{"formula": "Sn4GeSi3", "sg": "Amm2", "case": "Pb substituting for Ge, 1 in 4", "xc": "r2SCAN meta-GGA", "substitution energy [eV]": 0.76}
{"formula": "Na₂HfI₆", "sg": "R-3", "xc": "mBEEF", "remark": "doubtful", "electron band mass [m₀]": 1.83}
{"formula": "HfPd₉Zn₂", "sg": "P4/mmm", "case": "indium dopant on a zinc site, substituted fraction x = 1/4", "xc": "r²SCAN+rVV10", "substitution energy [eV]": -0.68}
{"formula": "ScBi₂S₄Cl", "sg": "C2/m", "xc": "r²SCAN+D3(BJ)-ATM", "hole effective mass m_h* harmonically averaged over directions [m₀]": 0.669}
{"formula": "CoAuIn₃", "sg": "P3m1", "case": "tin dopant on an indium site (9-fold site), substituted fraction x = 1/18", "xc": "BLYP", "remark": "doubtful: it includes the strain energy of another functional's geometry", "substitution energy [eV]": 0.34}
{"formula": "HgMoNi₂", "sg": "P4/mmm", "xc": "SG4", "density of states N(E) averaged over approximately E_F ± 0.4 eV [states/eV per atom]": 0.757}
{"formula": "AuCu3", "sg": "P63/mmc", "case": "Mn substituting for Cu, 1 in 18", "xc": "r²SCAN+rVV10", "remark": "doubtful: it includes the strain energy of another functional's geometry", "substitution energy [eV]": -0.31}
{"formula": "TlHF₂", "case": "thin (100)-oriented layer, film thickness ~9 Å, plane indexed on the ordered lattice, Br replacing the outermost F atoms", "xc": "MVS", "calculated bandgap [eV]": 2.69}